| Crystal | Space group | Case | Functional | Remark | Result |
|---|---|---|---|---|---|
| MgCd3Te4 | Cm | (010) surface, 4.6 Å film | r2SCAN | - | ionization potential 5.93 eV |
| (110) CuNi3Fe2 surface | P4/mmm | 10.5 Å thin film | HSE06 | - | theoretical band gap 0.00 eV |
| AuAsTe | P-1 | neutral hydrogen interstitial (H_i), cell size N_atoms = 30 | BEEF-vdW | - | density of states within about 0.4 eV of the Fermi level 0.334 states/eV per atom |
| WMo3Sr2S12 | C2 | - | PET-OMAD-S (machine-learned potential) | doubtful: the cell and its end members may not have kept one structure | energy of mixing from SrW2S6 and SrMo2S6 in the C2/m structure -0.854 meV/atom |
| Al2InBN4 | P-42m | neutral nitrogen vacancy defect (Vac_N), 32-atom cell, μi = μi(pure element) | HSE06 | - | defect formation energy 2.62 eV |
| PdCs2S2 | Immm | phosphorus replacing sulfur (P_S), 1/14 substitution | r²SCAN+D3(BJ)-ATM | doubtful | theoretical widest gap near the Fermi level 0.618 eV |
| CaNi2SiAs | I4mm | neutral Ni vacancy, 25-atom cell, from the pure elements | PET-OMat-S (machine-learned potential) | - | defect formation energy 1.16 eV |
| Pd2ZrSr | P4/mmm | neutral zirconium vacancy defect (Vac_Zr), 32-atom cell, μi = μi(pure element) | PBEsol | - | defect formation energy 2.93 eV |
| (100) SnPb2S3 surface | Pmmn | 12.4 Å thin film | HSEsol | - | ionization potential 4.67 eV |
| Ru5WSc4 | P4/mmm | - | SevenNet-l3i5 (machine-learned potential) | - | energy of formation -0.51 eV per atom |
| KNaCuAs | P21/m | Cd substituting for Cu, 1 in 8 | HSE06 | - | theoretical widest gap near the Fermi level 1.278 eV; theoretical gap between filled and empty levels 0.000 eV |
| A15 Cr3Rh | Pm-3n | Ti substituting for Cr, 1 in 24 | PBEsol | doubtful | net spin moment of the cell 0.942 μB; largest spin moment on one atom 0.507 μB |